PBEsol run on CoNiAsSb (11-20) (P3m1), 5.6 Å thick finished: electronic DOS in a window of about ±0.2 eV centered on the Fermi energy = 0.625 states/eV per atom
PBEsol run on Ga4Sb3P (P-43m), Sn dopant on a Sb site, 16.7% Sn-doped finished: a-axis lattice constant = 5.940 Å, mean dopant-site bond length (CN = 4) = 2.599 Å, relative change in volume per atom = -0.106 %
rev-vdW-DF2 run on 2H-MoTe2 (P6_3/mmc), neutral F interstitial, +2% biaxial strain in the (0001) plane, 24-atom supercell finished: displacement d_max of the most displaced host atom = 0.380 Å
PBE run on Mg4Se3S (Pm-3m) finished: mean high-frequency relative permittivity = 6.245